Computed values

With HSE06, we obtain for the complex formed by Ti substituting for Ga and C substituting for O in monoclinic gallium(III) oxide (in its lowest form at each charge) (remark: not checked against measurements) a lowest principal value of the elastic dipole (positive if it expands the crystal) (charge +1, Fermi level at the valence band top) of -4.2 eV, a middle principal value of the elastic dipole (positive if it expands the crystal) (charge +1, Fermi level at the valence band top) of 8.8 eV and a highest principal value of the elastic dipole (positive if it expands the crystal) (charge +1, Fermi level at the valence band top) of 11.3 eV. With PBEsol, we obtain for a Mo interstitial defect in 4H-silicon carbide [P63mc, #186] (in the lowest form on its migration path) (remark: a rival form or path lies close; the supercell may bias an open shell's anisotropy; not checked against measurements) a lowest principal value of the elastic dipole (positive if it expands the crystal) (charge +1, Fermi level at the valence band top) of 8.6 eV, a middle principal value of the elastic dipole (positive if it expands the crystal) (charge +1, Fermi level at the valence band top) of 25.5 eV and a highest principal value of the elastic dipole (positive if it expands the crystal) (charge +1, Fermi level at the valence band top) of 25.5 eV. Calculations on a Mn interstitial defect in monoclinic hafnia [P21/c, #14] (in the lowest form on its migration path) with r²SCAN (remark: a rival form or path lies close; the supercell may bias an open shell's anisotropy; not checked against measurements) yield a lowest principal value of the elastic dipole (positive if it expands the crystal) (charge +3, Fermi level at the valence band top) of 1.1 eV, a middle principal value of the elastic dipole (positive if it expands the crystal) (charge +3, Fermi level at the valence band top) of 12.3 eV and a highest principal value of the elastic dipole (positive if it expands the crystal) (charge +3, Fermi level at the valence band top) of 19.6 eV. Calculations on C on O's site next to a vacancy of O in HfZrO4 [Pc] (an ordered alloy, in its lowest form at each charge) with HSE06 (remark: not checked against measurements) yield a lowest principal value of the elastic dipole (positive if it expands the crystal) (charge 0) of -5.4 eV, a middle principal value of the elastic dipole (positive if it expands the crystal) (charge 0) of 8.3 eV and a highest principal value of the elastic dipole (positive if it expands the crystal) (charge 0) of 14.0 eV. With HSE06, we obtain for the complex formed by a vacancy on the O sublattice and F substituting for O in hexagonal lanthana (in the lowest form on its migration path) (remark: the pair may not be bound; a rival form or path lies close; not checked against measurements) a lowest principal value of the elastic dipole (positive if it expands the crystal) (charge +3, Fermi level at the valence band top) of 6.0 eV, a middle principal value of the elastic dipole (positive if it expands the crystal) (charge +3, Fermi level at the valence band top) of 6.0 eV and a highest principal value of the elastic dipole (positive if it expands the crystal) (charge +3, Fermi level at the valence band top) of 6.5 eV. With HSE06, we obtain for Cr substituting for Al in wurtzite aluminum nitride [P63mc, #186] (in its lowest form at each charge) (remark: not checked against measurements) a lowest principal value of the elastic dipole (positive if it expands the crystal) (charge +1, Fermi level at the valence band top) of -2.0 eV, a middle principal value of the elastic dipole (positive if it expands the crystal) (charge +1, Fermi level at the valence band top) of -2.0 eV and a highest principal value of the elastic dipole (positive if it expands the crystal) (charge +1, Fermi level at the valence band top) of 5.6 eV. Calculations on the complex formed by a H interstitial defect and a vacancy on the Mg sublattice in magnesia [Fm-3m, #225] (in its lowest form at each charge) with HSE06 (remark: the supercell may bias an open shell's anisotropy; not checked against measurements) yield a lowest principal value of the elastic dipole (positive if it expands the crystal) (charge 0) of -1.1 eV, a middle principal value of the elastic dipole (positive if it expands the crystal) (charge 0) of 3.8 eV and a highest principal value of the elastic dipole (positive if it expands the crystal) (charge 0) of 3.8 eV. Calculations on Ru substituting for Ge in rutile germania [P42/mnm, #136] (in its lowest form at each charge) with r²SCAN (remark: the supercell may bias an open shell's anisotropy; not checked against measurements) yield a lowest principal value of the elastic dipole (positive if it expands the crystal) (charge 0) of 3.8 eV, a middle principal value of the elastic dipole (positive if it expands the crystal) (charge 0) of 7.0 eV and a highest principal value of the elastic dipole (positive if it expands the crystal) (charge 0) of 12.3 eV. With HSE06, we obtain for the complex formed by a vacancy on the In sublattice and Zn substituting for In in bixbyite indium(III) oxide [Ia-3, #206] (in the lowest form on its migration path) (remark: the pair may not be bound; a rival form or path lies close; not checked against measurements) a lowest principal value of the elastic dipole (positive if it expands the crystal) (charge -4, Fermi level at the valence band top) of 7.9 eV, a middle principal value of the elastic dipole (positive if it expands the crystal) (charge -4, Fermi level at the valence band top) of 8.7 eV and a highest principal value of the elastic dipole (positive if it expands the crystal) (charge -4, Fermi level at the valence band top) of 13.4 eV. With HSE06, we obtain for the complex formed by a vacancy on the Ga sublattice and Sn substituting for In in IGZO [P2/m, #10] (with its cations ordered, in its lowest form at each charge) (remark: the supercell may bias an open shell's anisotropy; not checked against measurements) a lowest principal value of the elastic dipole (positive if it expands the crystal) (charge -1, Fermi level at the valence band top) of 2.0 eV, a middle principal value of the elastic dipole (positive if it expands the crystal) (charge -1, Fermi level at the valence band top) of 4.7 eV and a highest principal value of the elastic dipole (positive if it expands the crystal) (charge -1, Fermi level at the valence band top) of 7.0 eV. With HSEsol, we obtain for an oxygen–aluminum divacancy in alpha-aluminum oxide (in its lowest form at each charge) (remark: not checked against measurements) a lowest principal value of the elastic dipole (positive if it expands the crystal) (charge -1, Fermi level at the valence band top) of 1.8 eV, a middle principal value of the elastic dipole (positive if it expands the crystal) (charge -1, Fermi level at the valence band top) of 5.5 eV and a highest principal value of the elastic dipole (positive if it expands the crystal) (charge -1, Fermi level at the valence band top) of 13.5 eV. With RPBE, we obtain for Hf substituting for Al in theta-copper dialuminide (remark: not checked against measurements) a lowest principal value of the elastic dipole (positive if it expands the crystal) of -0.4 eV, a middle principal value of the elastic dipole (positive if it expands the crystal) of 3.0 eV and a highest principal value of the elastic dipole (positive if it expands the crystal) of 6.6 eV. With HSE06, we obtain for the complex formed by B substituting for Ga and As substituting for N in wurtzite gallium(III) nitride [P63mc, #186] (in its lowest form at each charge) (remark: not checked against measurements) a lowest principal value of the elastic dipole (positive if it expands the crystal) (charge +1, Fermi level at the valence band top) of 4.5 eV, a middle principal value of the elastic dipole (positive if it expands the crystal) (charge +1, Fermi level at the valence band top) of 5.6 eV and a highest principal value of the elastic dipole (positive if it expands the crystal) (charge +1, Fermi level at the valence band top) of 8.5 eV. Calculations on the complex formed by a substitutional Zn dopant and a substitutional B dopant in diamond cubic silicon [Fd-3m, #227] (in its lowest form at each charge) with r²SCAN (remark: the spin is unsure) yield a lowest principal value of the elastic dipole (positive if it expands the crystal) (charge 0) of -8.1 eV, a middle principal value of the elastic dipole (positive if it expands the crystal) (charge 0) of -7.7 eV and a highest principal value of the elastic dipole (positive if it expands the crystal) (charge 0) of -1.2 eV. Calculations on Cl on O's site next to interstitial O in monoclinic ZrO2 [P21/c] (in its lowest form at each charge) with HSE06 (remark: the supercell may bias an open shell's anisotropy; not checked against measurements) yield a lowest principal value of the elastic dipole (positive if it expands the crystal) (charge -2, Fermi level at the valence band top) of 6.0 eV, a middle principal value of the elastic dipole (positive if it expands the crystal) (charge -2, Fermi level at the valence band top) of 13.8 eV and a highest principal value of the elastic dipole (positive if it expands the crystal) (charge -2, Fermi level at the valence band top) of 19.1 eV. Calculations on Pt substituting for Si in α-quartz silicon dioxide [P3221, #154] (in its lowest form at each charge) with HSEsol (remark: the spin is unsure; the supercell may bias an open shell's anisotropy; not checked against measurements) yield a lowest principal value of the elastic dipole (positive if it expands the crystal) (charge +1, Fermi level at the valence band top) of -6.8 eV, a middle principal value of the elastic dipole (positive if it expands the crystal) (charge +1, Fermi level at the valence band top) of 0.5 eV and a highest principal value of the elastic dipole (positive if it expands the crystal) (charge +1, Fermi level at the valence band top) of 6.7 eV. With DD-r2SCAN, we obtain for the complex formed by a vacancy on the O sublattice and Mg substituting for Ti in anatase titania (in its lowest form at each charge) (remark: not checked against measurements) a lowest principal value of the elastic dipole (positive if it expands the crystal) (charge 0) of 3.0 eV, a middle principal value of the elastic dipole (positive if it expands the crystal) (charge 0) of 5.5 eV and a highest principal value of the elastic dipole (positive if it expands the crystal) (charge 0) of 9.5 eV. Calculations on the complex formed by a substitutional As dopant and a substitutional Al dopant in diamond (carbon) (in its lowest form at each charge) with DD-r2SCAN (remark: the pair may not be bound) yield a lowest principal value of the elastic dipole (positive if it expands the crystal) (charge 0) of 46.6 eV, a middle principal value of the elastic dipole (positive if it expands the crystal) (charge 0) of 65.2 eV and a highest principal value of the elastic dipole (positive if it expands the crystal) (charge 0) of 65.2 eV.